Q: What does PET-MAD-S 1.6 (machine-learned potential) give for Ba2ZnAl [R3m, no. 160]?
A: The volume per atom is 42.2 Å3/atom.

Q: What does r2SCAN meta-GGA give for the P_{Mg} defect in MgVO3 [Cmcm, no. 63] (1 out of 6)?
A: The unit-cell edge length a is 5.262 Å, the lattice parameter b is 10.00 Å, the lattice constant c is 5.258 Å, the doped-site bond distance d_avg, averaged over the 5 nearest neighbours is 2.129 Å and the per-atom volume change ΔV/V0 is -0.465 %.

Task: estimate the r2SCAN meta-GGA result for Ir3InAl2 (1 1 0) [P4/mmm, no. 123] (film thickness 6.3 Å).
Answer: N(E) within ~0.2 eV of EF 0.643 states/eV per atom

Task: estimate the DFT-LDA result for ScNb2Si2 (1 0 0) [P4/mbm, no. 127] (film thickness 17.1 Å) (remark: doubtful: it includes the strain energy of another functional's geometry).
Answer: specific surface energy 2.85 J/m²

Task: estimate the PET-OMat-S (machine-learned potential) result for RuCo4Al5 [P4/mmm].
Answer: formation enthalpy -0.61 eV/atom

Task: estimate the GGA-PBEsol result for L12 TiIr3 (3 1 1) [Pm-3m, no. 221] (film thickness 5.8 Å).
Answer: E_vac − EF 4.63 eV

Task: estimate the GGA-PBEsol result for Co2PdSi2 [P4/mbm].
Answer: formation enthalpy -0.62 eV/atom

Q: What does HSE06 hybrid DFT give for Ir2Sb2TeS [P21, no. 4]?
A: The directional harmonic mean hole mass ⟨1/mh*⟩⁻¹ is 0.296 mₑ and the formation energy referenced to the P213 phases of IrSbTe and IrSbS is 69.98 meV per atom.

Q: What does DFT-LDA give for Sr3CoC3N3 [P63/m] (remark: doubtful: it includes the strain energy of another functional's geometry)?
A: The formation enthalpy is -0.76 eV/atom.

Q: What does SevenNet-l3i5 (machine-learned potential) give for YSc2InN4 (1 1 0) [Imma, no. 74] (film thickness 6.9 Å)?
A: The specific surface energy is 0.87 J/m².

Task: estimate the PET-MAD-S 1.6+D3(BJ) (machine-learned potential) result for a freestanding sheet of Sb2SeTe2 [P21/m, no. 11] (1L nanosheet).
Answer: formation enthalpy -0.12 eV/atom

Q: What does r2SCAN meta-GGA give for a neutral Mg interstitial in Ti6Rh7Al16 [Fm-3m] (29-atom cell)?
A: The N(E) within ~0.4 eV of EF is 0.463 states/eV per atom.